## distorted, bare (100) slab of cubic TaN, surface Ta atom (bonded to 5 N, and to N of the adsorbate; 0.4 Å below the adsorbate-free surface's top heavy atom; one of 2 alike) beside intact adsorbed HfCp(NMe2)3, 0.65 nm⁻² coverage
RPBE ΔSCF on r²SCAN+rVV10 geometries results
remark: its lab check passed, but had no case like this; the thin slab distorts; the surface is metastable, as it has a lower form; the slab is probably too thin, so it may be 0.4 eV off; its calibration, in a metal, may not carry over; a bond of the surface opens
tantalum 4f7/2 electron binding energy below the Fermi level after calibration against a single experimental peak: 23.69 eV